Computed values

[HSE06] tetragonal KBi4F13 [I-4, #82]: calculated minimum direct band gap = 6.81 eV, calculated E_gap with SO coupling = 5.81 eV, calculated SOC-corrected minimum direct gap = 6.01 eV
[r²SCAN] monoclinic La4RhPt [C2/c, #15]: average volume per atom = 31.7 A^3/atom
[r²SCAN+U] rhombohedral CoPtF6 [R-3, #148]: elastic tensor component C15 = -0.7 GPa
[r²SCAN] tetragonal V3Cr2Ni [P4/mmm, #123]: intensity reflection coefficient at 450 nm = 60 %, intensity reflection coefficient at 550 nm = 54 %, intensity reflection coefficient at 633 nm = 54 %, intensity reflection coefficient at 650 nm = 54 %
[r²SCAN] hexagonal Hf2InN [P63/mmc, #194]: size of the In NMR quadrupolar coupling C_Q = 407 MHz, highest In NQR frequency = 67.8 MHz, main component V_zz of the EFG tensor at N = -0.21 ×10²¹ V/m², EFG asymmetry parameter η at the N site = 0.00, size of the N NMR quadrupolar coupling C_Q = 0.106 MHz, highest N NQR frequency = 0.080 MHz
[r²SCAN+U+rVV10] trigonal MnSnGeCl6 [P-31c, #163]: in-plane (ab) hole effective mass = 0.74 m0, c-axis hole effective mass = 0.79 m0
[r²SCAN] RbNaPtP2 [Cmcm]: size of the Na NMR quadrupolar coupling C_Q = 2.44 MHz, highest Na NQR frequency = 1.24 MHz, main component V_zz of the EFG tensor at P = 4.21 ×10²¹ V/m², EFG asymmetry parameter η at the P site = 0.70
[r²SCAN] tetragonal Hf3RuZn2 [P4/mmm, #123]: electronic DOS at the Fermi energy = 0.22 per eV per atom
[r²SCAN+rVV10] Cs3Rb5H8 [R-3m]: average QTAIM atomic volume of Cs = 41.6 Å^3, average QTAIM atomic volume of Rb = 32.1 Å^3, average QTAIM atomic volume of H = 20.5 Å^3
[r²SCAN] orthorhombic Mg8PdAu2 [Immm, #71]: electronic DOS at the Fermi energy = 0.32 per eV per atom
[r²SCAN] tetragonal CeIrAl4Si2 [P4/mmm, #123] (remark: metallic, and in good metals electrons carry most of the heat): K/μ = 1.73, longitudinal sound velocity = 5.77 km s⁻¹, transverse elastic wave velocity v_t = 3.30 km s⁻¹, Debye sound velocity v_D = 3.67 km s⁻¹, characteristic Debye temperature Θ = 417 K, κ_L,min = 1.0 W m⁻¹ K⁻¹
[r²SCAN+rVV10] monoclinic C4H4KN3O5 [P21/c, #14]: conduction-band density-of-states effective mass = 5.8 m0, effective density of states at the conduction band edge at room temperature = 3.5e+20 per cm³, splitting between the lowest and second-lowest conduction bands = 0.00 eV, hole effective mass = 16 m0, hole density-of-states effective mass = 18 m0, valence band effective density of states N_v at room temperature = 1.8e+21 per cm³
[r²SCAN] cubic Hf6AuGa [Pm-3, #200]: intensity reflection coefficient at 450 nm = 59 %, intensity reflection coefficient at 550 nm = 67 %, intensity reflection coefficient at 633 nm = 68 %, intensity reflection coefficient at 650 nm = 68 %
[r²SCAN] monoclinic YAu6Sn [C2/m, #12]: plasma frequency = 4.20 eV, Fermi-surface rms average of v_F = 7.41 ×10⁵ m/s, ρλ = 22.0 ×10⁻¹⁶ Ω m², minimum plasma energy ħω_p = 3.69 eV, largest principal plasma frequency = 4.44 eV, product of resistivity and electron mean free path along the most favourable axis = 19.8 ×10⁻¹⁶ Ω m²
[r²SCAN+rVV10] rhombohedral Na3Bi3PaSe8 [R-3m, #166]: electron effective mass in the ab plane = 0.26 m0, electron effective mass along [001] = 2.4 m0
[r²SCAN+rVV10] tetragonal AuIn2Se4 [I-4, #82]: DOS at the Fermi level (SOC included) = 0.77 per eV per atom
[r²SCAN+U] Ba3U2NpO9 [C2/m]: calculated minimum direct band gap = 1.10 eV
[r²SCAN] monoclinic Fr4Be3O5 [C2/c, #15]: formation enthalpy = -2.05 eV atom⁻¹
[r²SCAN+U] monoclinic Co2Si(P2O7)2 [C2/c, #15]: 3d orbital population per Co atom (occupied states) = 7.2, DOS-weighted average of E − E_VBM over occupied Co 3d states = -2.26 eV, 3p orbital population per Si atom (occupied states) = 0.9, DOS-weighted average of E − E_VBM over occupied Si 3p states = -7.64 eV, 3p orbital population per P atom (occupied states) = 1.1, DOS-weighted average of E − E_VBM over occupied P 3p states = -6.59 eV
[r²SCAN] tetragonal Ca4MgGa3 [P4/mmm, #123]: electronic DOS at the Fermi energy = 0.51 per eV per atom
[r²SCAN] La2Ag3InGa4 [P-4m2]: interband contribution to ε_2 at 0.5 eV = 63, interband contribution to ε_2 at 0.75 eV = 32, interband contribution to ε_2 at 1 eV = 24, interband contribution to ε_2 at 1.25 eV = 20, interband contribution to ε_2 at 1.5 eV = 22, interband contribution to ε_2 at 2 eV = 17
[r²SCAN+U] monoclinic Rb2InPuBr6 [P21/c, #14]: magnitude of the Pu spin magnetic moment with spin-orbit coupling = 4.64 μ_B, net μ_spin (SOC) = 4.85 μB per formula unit
[r²SCAN] orthorhombic Y4IrSi3 [Pmm2, #25]: d_NN(Ir–Si) = 2.46 angstrom, d_NN(Si–Si) = 2.46 angstrom, d_NN(Y–Ir) = 2.95 angstrom, d_NN(Y–Si) = 2.96 angstrom
[r²SCAN] tetragonal Ba2AuZn3Al4 [P-4m2, #115]: interband contribution to ε_2 at 3 eV = 12, interband contribution to ε_2 at 5 eV = 5.3
[r²SCAN] orthorhombic KAgNpS3 [Cmcm, #63]: elastic tensor component C11 = 92.3 GPa, elastic tensor component C12 = 16.8 GPa, elastic tensor component C13 = 15.1 GPa, elastic tensor component C22 = 36.6 GPa, elastic tensor component C23 = 12.9 GPa, elastic tensor component C33 = 114 GPa
[r²SCAN + spin-orbit coupling] CsTl2MgF5 [Immm]: spin splitting of the valence band = 0.00 meV, linear-in-k valence-band spin-splitting parameter = 0.00 eV Å, SOC-induced conduction-band spin splitting = 0.00 meV, spin-splitting strength α in the conduction band = 0.00 eV Å
[r²SCAN] hexagonal YNi2Ga3 [P6/mmm, #191]: main component V_zz of the EFG tensor at Y = 6.37 ×10²¹ V/m², EFG asymmetry parameter η at the Y site = 0.00, main component V_zz of the EFG tensor at Ni = 1.56 ×10²¹ V/m², EFG asymmetry parameter η at the Ni site = 0.00, size of the Ni NMR quadrupolar coupling C_Q = 6.12 MHz, highest Ni NQR frequency = 3.06 MHz
[HSE06] NiAl2O4 [Imma]: calculated band gap = 4.03 eV; vs measured: NiAl2O4 (spinel, Fd-3m): optical gap = 3.34 eV (ceramic, 298 K, UV-Vis absorption)
[r²SCAN] tetragonal Y2Rh3PtGa4 [P-4m2, #115]: intensity reflection coefficient at 450 nm = 53 %, intensity reflection coefficient at 550 nm = 50 %, intensity reflection coefficient at 633 nm = 53 %, intensity reflection coefficient at 650 nm = 56 %
[r²SCAN] hexagonal Sr2Au3Sn6 [P-62m, #189]: optical dielectric constant (real part, 633 nm) = -5.4, imaginary permittivity ε″ at 633 nm = 27
[r²SCAN+U] ZnFeGeO4 [P4122]: electron effective mass in the ab plane = 0.30 m0, electron effective mass along [001] = 0.31 m0
[r²SCAN] Mg6Au5 [Immm]: elastic tensor component C44 = 38.4 GPa, elastic tensor component C55 = 19.1 GPa, elastic tensor component C66 = 42.7 GPa